Simulation summary

According to LAK ΔSCF on r²SCAN geometries, an O atom (neighbours Ga at 2.00 Å (which has 5 O), In at 2.06 Å (6 O), In at 2.11 Å (6 O), In at 2.20 Å (6 O)) in amorphous phase of In-Ga-Zn-O with 3:2:1 cation stoichiometry (no defects, quench #2) (remark: not checked against measurements; a learned potential made the glass) has a ΔE_B(O 1s) with respect to the pristine-film O average of 0.11 eV.
According to LAK ΔSCF on r²SCAN geometries, an O atom (of a hydroxyl; neighbours Ga at 1.86 Å (which has 4 O), Zn at 2.14 Å (5 O); H at 0.979 Å; 0.98 Å from the defect) at interstitial H (charge -1; as a hydroxyl; nearest metals Ga at 2.3 Å, Zn at 2.5 Å, Zn at 2.8 Å, Zn at 2.9 Å and Zn at 3.0 Å) in amorphous Ga-Zn mixed oxide with a molar Ga-to-Zn ratio of 1:1 (remark: a learned potential made the glass; metals trap two of the electrons, and in HSE06 such forms are almost never as stable as charge +1; includes a lasting rearrangement of the glass; without the cell's charged background, about 0.2 eV higher per unit of positive charge) has a ΔE_B(O 1s) with respect to the pristine-film O average of 1.14 eV.
According to LAK ΔSCF on r²SCAN geometries, an O atom (bonded to 3 Al at 1.74 to 1.84 Å; 4.3 Å into the amorphous Al2O3 from the electrode's outer plane) in a stack of amorphous Al2O3 sandwiched between TaN(001) electrodes with 4.8 additional O atoms/nm² (remark: atoms' shifts narrowly missed their lab check; one small model of the interface; the stack has a lower, rebuilt form; the shift's zero is unsure by a few tenths of an eV) has a core-level shift (CLS) of O 1s from its mean binding energy in amorphous Al2O3 between 3 and 5.5 Å from the metal of -0.64 eV.
According to PBEsol ΔSCF on r²SCAN geometries, Ni replacing Al in alpha-alumina (charge +1, atom: O with 1 Ni at 1.88 Å and 3 Al at 1.88 to 2.03 Å, 1.9 Å from the defect) (remark: such values missed their lab check) has a ΔE_B(O 1s) relative to the perfect crystal of 0.24 eV.
According to r²SCAN ΔSCF, Sb replacing La in A-lanthanum oxide (charge -2, on the O site with 4 La at 2.37 to 2.45 Å, atom: O with 1 Sb at 2.17 Å, 5 La at 2.54 to 3.00 Å and 1 O at 2.78 Å, 2.2 Å from the defect) (remark: such values missed their lab check) has an O 1s core-level shift relative to the same site in the perfect crystal of 0.68 eV, an O 1s core-level binding energy shift relative to the average over O sites in the perfect crystal of 0.41 eV, an initial-state component of the oxygen 1s XPS chemical shift, referenced to the same crystallographic site in the defect-free host of 0.70 eV and a final-state contribution to the O 1s core-level shift relative to the same site in the perfect crystal of -0.02 eV.
At the PBEsol ΔSCF on r²SCAN+rVV10 geometries level, an O atom (bonded to C and Si, and to Si of the surface) of intact adsorbed SiMe3(OEt) on dried amorphous SiO2, with strained, exposed Si and 1.4 free OH per nm² (coverage 0.69 per nm²) (remark: not checked against measurements; one small patch, and a learned potential made the glass; the surface is metastable, as it has a lower form) shows a core-level O 1s binding-energy shift (relative to O bonded to C and Si in gaseous SiMe3(OEt)) of 2.18 eV.
According to HSE06 ΔSCF on r²SCAN+rVV10 geometries, an O atom (in C5MoO5; bonded to C; 2.7 Å above the adsorbate-free surface's top heavy atom; one of 4 alike) of the adsorbed product of the step Mo(CO)6 → Mo(CO)5* + CO on β-Si3N4(0001) with 6.0 NH2 and 6.0 NH per nm² (coverage 0.67 per nm²) (remark: not checked against measurements; the product may have lower forms) has a core-level O 1s binding-energy shift (relative to O bonded to C in gaseous hexacarbonylmolybdenum) of -2.48 eV.
According to LAK ΔSCF on r²SCAN geometries, the O atom (of those within 4 Å) whose 1s level changes most at an O vacancy holding one H (charge +1) in amorphous phase of In-Ga-Zn-O with 1:3:6 cation stoichiometry (remark: not checked against measurements; a learned potential made the glass; without the cell's charged background, about 0.2 eV higher per unit of positive charge; some sites include a lasting rearrangement of the glass) has an avg. ΔBE(O 1s) (12 sites, vs. mean O BE of the defect-free film) of 0.18 eV, an O 1s core-level binding energy shift relative to the O average in the defect-free film (minimum over 12 sites) of -0.55 eV and an O 1s BE shift vs. the defect-free film's O mean (highest of 12 sites) of 0.86 eV.
At the r²SCAN ΔSCF level, an O atom (neighbours Ga at 1.87 Å (which has 4 O), In at 2.11 Å (4 O), In at 2.15 Å (5 O); 2.5 Å from the defect) at an O vacancy (charge 0; the missing O was bonded to 3 In; nearest metals In at 1.8 Å, In at 2.3 Å, In at 2.3 Å, In at 3.1 Å and In at 3.6 Å) in amorphous In-Ga-Zn oxide (In:Ga:Zn = 10:1:1) (remark: not checked against measurements; a learned potential made the glass; it may ionize in a larger cell) shows a ΔE_B(O 1s) with respect to the pristine-film O average of 0.37 eV.
At the LAK ΔSCF on r²SCAN geometries level, an O atom (neighbours Ga at 1.85 Å (which has 4 O), Zn at 1.93 Å (4 O), Zn at 2.05 Å (4 O), Zn at 2.12 Å (4 O); 3.62 Å from the defect) at an O vacancy holding one H (charge +1; as H on metal; the missing O was bonded to 1 In, 1 Ga and 1 Zn; nearest metals Ga at 1.6 Å, Zn at 2.0 Å, In at 2.4 Å, Zn at 3.5 Å and Zn at 3.7 Å) in amorphous phase of In-Ga-Zn-O with 2:1:2 cation stoichiometry (remark: not checked against measurements; a learned potential made the glass; without the cell's charged background, about 0.2 eV higher per unit of positive charge) shows a ΔE_B(O 1s) with respect to the pristine-film O average of 0.87 eV.
According to HSE06 ΔSCF on r²SCAN geometries, Bi replacing Sn in rutile tin dioxide (charge +1, atom: O with 2 Sn at 2.09 Å and 1 Bi at 2.10 Å, 2.1 Å from the defect) (remark: such values missed their lab check) has a ΔE_B(O 1s) relative to the perfect crystal of 0.62 eV.
At the PBEsol ΔSCF on r²SCAN geometries level, an O self-interstitial adjacent to an O self-interstitial in m-zirconia (charge -2, atom: O with 3 Zr at 2.08 to 2.28 Å and 4 O at 2.40 to 2.62 Å, 2.4 Å from the defect) (remark: such values missed their lab check) shows an O 1s core-level shift relative to the same site in the perfect crystal of -0.86 eV and an O 1s core-level binding energy shift relative to the average over O sites in the perfect crystal of -1.08 eV.
At the r²SCAN ΔSCF level, an O atom (of a hydroxyl; neighbours Zn at 1.92 Å (which has 4 O), In at 2.28 Å (6 O), In at 2.33 Å (5 O); H at 0.991 Å; 0.99 Å from the defect) at interstitial H (charge -1; as a hydroxyl; nearest metals Zn at 2.4 Å, Zn at 2.5 Å, In at 2.6 Å, In at 2.8 Å and In at 3.0 Å) in amorphous phase of In-Ga-Zn-O with 2:1:1 cation stoichiometry (remark: a learned potential made the glass; metals trap two of the electrons, and in HSE06 such forms are almost never as stable as charge +1; without the cell's charged background, about 0.2 eV higher per unit of positive charge) shows a ΔE_B(O 1s) with respect to the pristine-film O average of 1.14 eV.
At the LAK ΔSCF on r²SCAN geometries level, an O atom (neighbours In at 2.08 Å (which has 4 O), In at 2.19 Å (4 O), In at 2.24 Å (5 O), In at 2.29 Å (7 O); 2.55 Å from the defect) at an O vacancy (charge 0; the missing O was bonded to 3 In; nearest metals In at 1.8 Å, In at 1.8 Å, In at 2.5 Å, In at 3.4 Å and In at 3.7 Å) in In2O3 (amorphous) (remark: not checked against measurements; a learned potential made the glass) shows a ΔE_B(O 1s) with respect to the pristine-film O average of 0.44 eV.
At the HSE06 ΔSCF level, an O atom (bonded to 1 H at 1.04 Å and 2 Si at 1.73 Å; bonded to the added H; 4.2 Å into the amorphous SiO2 from the interface) at interstitial H (charge +1; 4.7 Å into the amorphous SiO2 from the interface) in a stack of SiO2 on Si(001) under 1.5% biaxial tension (remark: atoms' shifts narrowly missed their lab check; one small model of the interface) shows an O 1s core-level shift (CLS) referenced to the same atom in the defect-free cell of 3.20 eV.
At the HSE06 ΔSCF on r²SCAN geometries level, an O atom (neighbours Zn at 2.04 Å (which has 4 O), In at 2.15 Å (5 O), In at 2.18 Å (5 O), In at 2.26 Å (6 O)) in amorphous In-Zn mixed oxide with a molar In-to-Zn ratio of 1:3 (no defects, quench #4) (remark: not checked against measurements; a learned potential made the glass) shows a ΔE_B(O 1s) with respect to the pristine-film O average of 0.62 eV.
According to PBEsol ΔSCF on HSE06 geometries, an O atom (bonded to 3 Al at 1.73 to 1.90 Å; 2.2 Å from the defect's centre; 2.0 Å into the amorphous Al2O3 from the interface) at interstitial H (charge -1; 2.0 Å into the amorphous Al2O3 from the interface) in a stack of amorphous ZrO2 on amorphous Al2O3 (remark: atoms' shifts narrowly missed their lab check; one small model of the interface; includes a wider rearrangement of the stack) has an O 1s core-level shift (CLS) referenced to the same atom in the defect-free cell of -0.62 eV, an initial-state term of ΔE_B(O 1s) relative to the same atom in the defect-free model of -1.00 eV and a final-state contribution to the O 1s core-level shift relative to the same atom without the defect of 0.38 eV.
At the PBEsol ΔSCF on r²SCAN+rVV10 geometries level, an O atom (in O2Ru; bonded to Ru, and to Ru of the surface) of reacted RuO4 (split into O2Ru (on Ru) and 2 × O (on Ru)) on (0001) face of ruthenium with 25% of its hcp hollows filled by oxygen in a 2×2 superstructure (θ = 0.99 nm⁻²) (remark: not checked against measurements; other products may be lower) shows a ΔBE(O 1s) vs. O bonded to Ru in RuO4(g) (adsorbate-free surface work function Φ added) of -4.02 eV.
At the HSE06 ΔSCF on r²SCAN geometries level, a Zn vacancy defect adjacent to Mg replacing Zn in IGZO (InGaZnO4) in P2/m, no. 10 (Ga and Zn ordered in rows, charge -2, atom: O with 2 Ga at 1.83 Å and 1 Mg at 2.08 Å, 2.1 Å from the defect) (remark: such values missed their lab check) shows an O 1s core-level shift relative to the same site in the perfect crystal of -1.37 eV and an O 1s core-level binding energy shift relative to the average over O sites in the perfect crystal of -1.09 eV.
According to r²SCAN ΔSCF, an O atom (neighbours Ga at 1.77 Å (which has 4 O), Zn at 1.88 Å (4 O), Zn at 1.97 Å (4 O)) in amorphous phase of In-Ga-Zn-O with 2:1:3 cation stoichiometry (no defects, quench #2) (remark: not checked against measurements; a learned potential made the glass) has a ΔE_B(O 1s) with respect to the pristine-film O average of -0.11 eV.
According to HSE06 ΔSCF on r²SCAN geometries, an O atom (neighbours Ga at 1.78 Å (which has 3 O), Zn at 1.96 Å (4 O), Zn at 2.02 Å (4 O); 3.41 Å from the defect) at an O vacancy (charge +2; the missing O was bonded to 1 In, 1 Ga and 2 Zn; nearest metals Zn at 2.4 Å, In at 2.5 Å, Zn at 2.7 Å, Zn at 2.9 Å and Ga at 3.0 Å) in amorphous phase of In-Ga-Zn-O with 1:1:2 cation stoichiometry (remark: not checked against measurements; a learned potential made the glass; includes a lasting rearrangement of the glass; without the cell's charged background, about 0.2 eV higher per unit of positive charge) has a ΔE_B(O 1s) with respect to the pristine-film O average of 0.57 eV.
According to r²SCAN ΔSCF on HSE06 geometries, an O atom (bonded to 2 Si at 1.64 Å with an angle of 176°; 1.0 Å from the defect's centre; 1.0 Å into the Si from the interface) at a Si vacancy (charge -2; 0.6 Å into the Si from the interface) in a stack of Si4O5N2 film on the Si(001) substrate (remark: atoms' shifts narrowly missed their lab check; one small model of the interface; atoms move off their sites; includes this model's interface dipole) has a core-level shift (CLS) of O 1s from its mean binding energy inside the pristine (defect-free) amorphous Si4O5N2 of -1.97 eV.
According to HSE06 ΔSCF on r²SCAN geometries, Au replacing Ga in beta-gallium oxide in C2/m, no. 12 (charge 0, on the Ga site with 6 O at 1.94 to 2.07 Å, atom: O with 2 Ga at 1.79 to 1.86 Å, 2.5 Å from the defect) (remark: such values missed their lab check) has an O 1s core-level shift relative to the same site in the perfect crystal of -1.14 eV and an O 1s core-level binding energy shift relative to the average over O sites in the perfect crystal of -1.37 eV.
According to r²SCAN ΔSCF on HSE06 geometries, an O atom (bonded to 1 In at 2.08 Å and 2 Hf at 2.08 to 2.21 Å; 1.0 Å into the amorphous HfO2 from the interface) in a stack of non-crystalline HfO2 layer over a non-crystalline InGaZn4O7 underlayer (remark: atoms' shifts narrowly missed their lab check; one small model of the interface; includes this model's interface dipole) has an O 1s binding energy shift relative to the average inside the amorphous InGaZn4O7 of -0.81 eV.
According to PBEsol ΔSCF on HSE06 geometries, an O atom (bonded to 1 H at 0.96 Å and 2 Al at 1.79 to 1.81 Å; bonded to the added H; 4.3 Å into the amorphous Al2O3 from the interface) at an O vacancy with added 2 H (charge +2; 1.4 Å into the amorphous Al2O3 from the interface) in a stack of non-crystalline Al2O3 layer over a non-crystalline InGaZn4O7 underlayer (remark: atoms' shifts narrowly missed their lab check; one small model of the interface; includes a wider rearrangement of the stack) has an O 1s core-level shift (CLS) referenced to the same atom in the defect-free cell of 2.58 eV, an initial-state term of ΔE_B(O 1s) relative to the same atom in the defect-free model of 2.09 eV and a final-state contribution to the O 1s core-level shift relative to the same atom without the defect of 0.49 eV.
According to HSE06 ΔSCF, an O atom (bonded to 2 Ga at 1.79 to 1.89 Å and 1 In at 2.09 Å; 2.0 Å into the amorphous InGa3Zn2O8 from the interface) in a stack of non-crystalline HfO2 layer over a non-crystalline InGa3Zn2O8 underlayer (remark: atoms' shifts narrowly missed their lab check; one small model of the interface) has an O 1s binding energy shift relative to the average inside the amorphous InGa3Zn2O8 of -0.06 eV.
At the LAK ΔSCF on r²SCAN geometries level, an O atom (bonded to 1 Ti at 1.98 Å and 2 Hf at 2.05 to 2.20 Å; 2.0 Å into the monoclinic HfO2(010) from the electrode's outer plane) in a stack of stack of HfO2 (monoclinic, (010) orientation) between TiN(001) electrodes with its oxygen content raised by 3.7 atoms/nm² (remark: atoms' shifts narrowly missed their lab check; one small model of the interface; the shift's zero is unsure by a few tenths of an eV) shows an E_B − ⟨E_B⟩ for O 1s (average taken in monoclinic HfO2(010), 3–5.5 Å from the metal) of -0.45 eV.
According to r²SCAN ΔSCF on HSE06 geometries, an O atom (bonded to 2 Si at 1.64 to 1.67 Å with an angle of 141°; 3.4 Å from the defect's centre; 1.0 Å into the amorphous SiO2 from the Si/SiO2 interface at the channel's upper face) at a Si dangling bond (backed by three Si) (charge 0; spin moment 1 μB; 0.6 Å into the Si from the Si/SiO2 interface at the channel's upper face) in a stack of HfO2/SiO2 on Si(001) (remark: atoms' shifts narrowly missed their lab check; one small model of the interface; the mean of any spin-split line) has an O 1s core-level shift (CLS) referenced to the same atom in the defect-free cell of -0.02 eV.
At the PBEsol ΔSCF on r²SCAN+rVV10 geometries level, an O atom (in OH; bonded to H, and to 3 Co of the surface) of reacted MeSO3H (split into CH3O2S (on Co) and OH (on Co)) on bare Co(0001) surface (θ = 1.19 nm⁻²) (remark: not checked against measurements; other products may be lower) shows a core-level O 1s binding-energy shift (relative to O bonded to H and S in gaseous MeSO3H, after adding the adsorbate-free surface's work function) of -3.40 eV.
According to PBEsol ΔSCF on HSE06 geometries, an O atom (bonded to 1 H at 0.98 Å and 2 Al at 1.78 to 1.87 Å; bonded to the added H; 2.4 Å into the amorphous Al2O3 from the interface) at an O vacancy with added 2 H (charge +4; 1.1 Å into the amorphous Al2O3 from the interface) in a stack of non-crystalline Al2O3 layer over a non-crystalline InGa3Zn2O8 underlayer (remark: atoms' shifts narrowly missed their lab check; one small model of the interface; includes a wider rearrangement of the stack; atoms move off their sites; the passivant doesn't stay bonded at the defect; includes this model's interface dipole) has a core-level shift (CLS) of O 1s from its mean binding energy inside the pristine (defect-free) amorphous InGa3Zn2O8 of 3.32 eV, an initial-state (IS) core-level shift ΔE_IS of O 1s, with the mean binding energy inside the defect-free amorphous InGa3Zn2O8 taken as zero of 1.83 eV and a total minus initial-state O 1s BE shift, both measured from the mean line inside the amorphous InGa3Zn2O8 with the defect absent of 1.49 eV.
According to r²SCAN ΔSCF, a H interstitial defect adjacent to Al replacing Hf in monoclinic hafnium oxide in P21/c, no. 14 (charge -2, atom: O with 1 Al at 1.94 Å and 2 Hf at 2.01 to 2.06 Å, 1.9 Å from the defect) (remark: such values missed their lab check) has an O 1s core-level shift relative to the same site in the perfect crystal of -0.65 eV, an O 1s core-level binding energy shift relative to the average over O sites in the perfect crystal of -0.90 eV, an initial-state component of the oxygen 1s XPS chemical shift, referenced to the same crystallographic site in the defect-free host of -0.77 eV and a final-state contribution to the O 1s core-level shift relative to the same site in the perfect crystal of 0.12 eV.
At the HSE06 ΔSCF on r²SCAN+rVV10 geometries level, an O atom (bonded to 2 Si of the surface) of reacted MoO2Cl2 (split into Cl2HMoO (with H from the slab, on Si) and O (on Si)) on Si(100)-(2×1), with one H on each dimer atom (coverage 0.85 per nm²) (remark: not checked against measurements; other products may be lower) shows an O 1s binding energy shift relative to O bonded to Mo in gas-phase MoO2Cl2 of -2.73 eV.